First-principles data

Q: What does DFT-r2SCAN give for Sb2GaP3 (R3) (on the lattice of In2GaP3)?
A: The density of states within about 0.4 eV of the Fermi level is 0.407 states/eV per atom.

Task: estimate the DFT-r2SCAN result for Ni2PtAg3Bi6 (R-3) (-1% biaxial strain in the (0001) plane).
Answer: density of states within about 0.4 eV of the Fermi level 0.362 states/eV per atom, energy relative to the unstrained cell 1.599 meV/atom and mean in-plane stress, positive in tension -1.174 GPa

Task: estimate the DFT (LDA) result for Ti3Ta3C4Si2 (P3m1).
Answer: density of states within about 0.4 eV of the Fermi level 0.368 states/eV per atom

Task: estimate the HSEsol+SOC result for Sn2Ge9Pb (P3m1).
Answer: density of states within about 0.4 eV of the Fermi level 0.046 states/eV per atom

Task: estimate the DFT-HSE06 result for LaAgPt2Zn2 (Cccm).
Answer: density of states within about 0.4 eV of the Fermi level 0.369 states/eV per atom

Task: estimate the optB88-vdW result for Ba2CuAu (P63/mmc).
Answer: density of states within about 0.4 eV of the Fermi level 0.627 states/eV per atom, highest zone-centre vibration of the computed cell 143.1 cm⁻¹ and energy of mixing from BaCu and BaAu in the P63/mmc structure -41.60 meV/atom

Task: estimate the DFT (LDA) result for BaTeS2 (P4mm).
Answer: density of states within about 0.4 eV of the Fermi level 0.210 states/eV per atom

Q: What does HSE03 give for Mn4Rh4Bi3Sb (P-43m)?
A: The density of states within about 0.4 eV of the Fermi level is 0.552 states/eV per atom, the spin polarisation near the Fermi level is -5.17 %, the largest spin moment on one atom is 4.459 μB and the energy of mixing from MnRhSb and MnRhBi in the F-43m structure is 1.137 meV/atom.

Task: estimate the GAM result for Cd3Sn3BiAs2Sb3 (Cm).
Answer: density of states within about 0.4 eV of the Fermi level 0.239 states/eV per atom and energy of mixing from CdSnAsSb and CdSnBiSb in the R3m structure 2.097 meV/atom

Q: What does r²SCAN-L give for Nb3WO8 (Pm-3m) (+0.8% uniaxial strain along [111])?
A: The density of states within about 0.4 eV of the Fermi level is 1.159 states/eV per atom, the energy relative to the unstrained cell is 0.238 meV/atom and the uniaxial stress, positive in tension is 1.145 GPa.

Q: What does DFT-HSE06 give for Zr4Ta4HgAu3 (I4mm)?
A: The density of states within about 0.4 eV of the Fermi level is 0.660 states/eV per atom.

Task: estimate the DFT-r2SCAN result for HfZrCo2Cd (C2).
Answer: density of states within about 0.4 eV of the Fermi level 0.847 states/eV per atom and highest zone-centre vibration of the computed cell 253.4 cm⁻¹

Q: What does SCAN+rVV10 give for AlB6N4P3 (R3m) (-1.5% biaxial strain in the (0001) plane)?
A: The density of states within about 0.4 eV of the Fermi level is 0.039 states/eV per atom.

Task: estimate the DFT-PBEsol result for ZrNb2 (Fmmm) (remark: doubtful: it relaxed to a cell whose proportions differ from the given one's by over 8%).
Answer: density of states within about 0.4 eV of the Fermi level 1.381 states/eV per atom and highest zone-centre vibration of the computed cell 179.1 cm⁻¹

Q: What does r²SCAN+SOC give for ordered ScTiSi0.5Ge0.5 (Imma)?
A: The density of states within about 0.4 eV of the Fermi level is 0.789 states/eV per atom and the energy of mixing from ScTiSi and ScTiGe in the P4/nmm structure is 0.235 meV/atom.

Q: What does DFT-PBEsol give for NbAl2 (P6/mmm)?
A: The density of states within about 0.4 eV of the Fermi level is 0.639 states/eV per atom.

Task: estimate the DFT (LDA) result for Cu10InSn (C2/m).
Answer: density of states within about 0.4 eV of the Fermi level 0.279 states/eV per atom

Task: estimate the DFT-r2SCAN result for FePt2Ni2 (C2/m).
Answer: density of states within about 0.4 eV of the Fermi level 1.005 states/eV per atom, spin polarisation near the Fermi level -53.37 % and largest spin moment on one atom 3.123 μB

Q: What does SCAN+rVV10 give for zirconium silicon telluride (ZrSiTe) (P4/nmm)?
A: The density of states within about 0.4 eV of the Fermi level is 0.216 states/eV per atom.

Q: What does r²SCAN+SOC give for NbVAu2 (P4/mmm)?
A: The density of states within about 0.4 eV of the Fermi level is 0.993 states/eV per atom and the energy of mixing from NbAu and VAu in the P4/mmm structure is 15.25 meV/atom.

Q: What does DFT-r2SCAN give for La4Zr4BiPb3 (I4mm)?
A: The density of states within about 0.4 eV of the Fermi level is 1.050 states/eV per atom, the highest zone-centre vibration of the computed cell is 185.9 cm⁻¹ and the energy of mixing from LaZrBi and LaZrPb in the P4/nmm structure is -2.279 meV/atom.

Q: What does DFT-r2SCAN give for ordered BaCdZn0.5Hg0.5Cu2 (C222)?
A: The density of states within about 0.4 eV of the Fermi level is 0.515 states/eV per atom, the shear modulus (Hill average) is 13.57 GPa, the Young's modulus (Hill average) is 37.45 GPa, the highest zone-centre vibration of the computed cell is 161.3 cm⁻¹, the energy of mixing from BaCdCu2Zn and BaCdCu2Hg in the I-4m2 structure is -2.326 meV/atom and the Poisson's ratio (Hill average) is 0.380.

Task: estimate the DFT-HSE06 result for Y3AgZn2 (P4/mmm).
Answer: density of states within about 0.4 eV of the Fermi level 0.617 states/eV per atom

Task: estimate the rVV10 result for ordered VSe1.5Te0.5 (P-6m2) (on the lattice of Mo2Se3Te).
Answer: density of states within about 0.4 eV of the Fermi level 0.510 states/eV per atom, spin polarisation near the Fermi level -26.37 % and largest spin moment on one atom 0.974 μB